Simulation summary

[HSE06] SnSSe, neutral V_Sn (next to 4 S and 2 Se) in a sheet, 27-atom cell: theoretical max. energy gap near EF = 2.211 eV, theoretical ε(lowest unoccupied) − ε(highest occupied) = 2.211 eV
[HSEsol] WSSe, Cr_W in a sheet, 14.3% Cr (remark: doubtful): theoretical max. energy gap near EF = 1.898 eV, theoretical ε(lowest unoccupied) − ε(highest occupied) = 1.898 eV
[mBJ] Cd2AsP3 (C2): theoretical max. energy gap near EF = 1.296 eV, theoretical ε(lowest unoccupied) − ε(highest occupied) = 1.296 eV
[r2SCANh] monoclinic Mo4S7Te (Pm): theoretical max. energy gap near EF = 1.179 eV, theoretical ε(lowest unoccupied) − ε(highest occupied) = 1.179 eV
[HSE06@PBE] tetragonal Si3Sn (P-4m2), neutral Si_Sn, under +1.6% of biaxial strain in the (001) plane, 32-atom cell: theoretical max. energy gap near EF = 0.906 eV, theoretical ε(lowest unoccupied) − ε(highest occupied) = 0.906 eV
[r2SCAN+D4] monoclinic CuMgO2 (P21/m) (remark: doubtful: a missing or small moment may come from starting with too little spin, or none): theoretical max. energy gap near EF = 1.690 eV, theoretical ε(lowest unoccupied) − ε(highest occupied) = 0.000 eV
[PBE] HfSeTe, sheet, under +4.8% of biaxial strain in its plane: theoretical max. energy gap near EF = 0.484 eV, theoretical ε(lowest unoccupied) − ε(highest occupied) = 0.484 eV
[rVV10] monoclinic SnGe3SSe3 (Pm), Br_Se (next to 2 Ge and 1 Sn), 1 in 12: theoretical max. energy gap near EF = 0.777 eV, theoretical ε(lowest unoccupied) − ε(highest occupied) = 0.000 eV
[LDA] cubic ZnSe: theoretical max. energy gap near EF = 1.026 eV, theoretical ε(lowest unoccupied) − ε(highest occupied) = 1.026 eV; vs experimental value: band gap 2.67 eV (zincblende)
[rev-vdW-DF2] cubic PtCsRbI6 (F-43m), Sr_Rb, 1 in 4: theoretical max. energy gap near EF = 0.234 eV, theoretical ε(lowest unoccupied) − ε(highest occupied) = 0.000 eV
[HSE06] NbVO5 (Cc): theoretical max. energy gap near EF = 3.418 eV, theoretical ε(lowest unoccupied) − ε(highest occupied) = 3.418 eV
[r2SCAN] orthorhombic GeTi3O8 (C222), N_O (site 1 of 3), 12.5% N: theoretical max. energy gap near EF = 1.036 eV, theoretical ε(lowest unoccupied) − ε(highest occupied) = 0.593 eV